{"formula": "Mg₃SeS₂", "sg": "Immm, No. 71", "case": "selenium self-interstitial", "xc": "DFT-HSE06", "remark": "further charges may be stable", "E(+2/0) - E_VBM [eV]": 0.39, "E_CBM - E(+2/0) [eV]": 2.83}
{"formula": "GeAsSe", "sg": "C2/m", "case": "interstitial H", "xc": "r2SCAN+rVV10 with HSE06 band edges", "remark": "further charges may be stable", "E(+1/−1) - E_VBM [eV]": 0.94, "E_CBM - E(+1/−1) [eV]": 0.14}
{"formula": "aluminum nitride (AlN)", "case": "substitutional titanium on the aluminum site adjacent to substitutional scandium on the aluminum site", "xc": "DFT-HSE06", "E(+1/0) - E_VBM [eV]": 3.54, "E_CBM - E(+1/0) [eV]": 2.06, "E(0/−1) - E_VBM [eV]": 4.79, "E_CBM - E(0/−1) [eV]": 0.80}
{"formula": "MgCN2", "sg": "R-3m", "case": "interstitial N", "xc": "DFT-HSE06", "E(+1/0) - E_VBM [eV]": 0.21, "E_CBM - E(+1/0) [eV]": 4.87, "E(0/−1) - E_VBM [eV]": 2.49, "E_CBM - E(0/−1) [eV]": 2.59, "E(−1/−3) - E_VBM [eV]": 3.85, "E_CBM - E(−1/−3) [eV]": 1.23}
{"formula": "Ag2CdSiSe3S", "sg": "Cm", "case": "Se vacancy, site 2a at 0.67 0 0.24", "xc": "DFT-HSE06", "E(+2/0) - E_VBM [eV]": 0.39, "E_CBM - E(+2/0) [eV]": 1.12, "E(0/−1) - E_VBM [eV]": 1.24, "E_CBM - E(0/−1) [eV]": 0.27}
{"formula": "C₁₄H₁₄Cl₂N₄Zn", "sg": "P2₁, No. 4", "case": "substitutional selenium on the chlorine site, site 2a at 0.39 0.02 0.13", "xc": "r2SCAN+rVV10 with HSE06 band edges", "E(+1/0) - E_VBM [eV]": 0.76, "E_CBM - E(+1/0) [eV]": 4.52, "E(0/−1) - E_VBM [eV]": 2.81, "E_CBM - E(0/−1) [eV]": 2.47}
{"formula": "Lu₃B₅O₁₂", "sg": "Pmna, No. 53", "case": "oxygen-site vacancy, site 4h at 0 0.24 0.07", "xc": "r2SCAN with HSE06 band edges", "remark": "further charges may be stable", "E(+2/0) - E_VBM [eV]": 4.21, "E_CBM - E(+2/0) [eV]": 2.96}
{"formula": "magnesium oxide (MgO)", "case": "oxygen-site vacancy adjacent to substitutional scandium on the magnesium site", "xc": "PBE0", "remark": "at or just beyond a band edge in HSE06", "E(0/−1) - E_VBM [eV]": 6.94, "E_CBM - E(0/−1) [eV]": 0.34}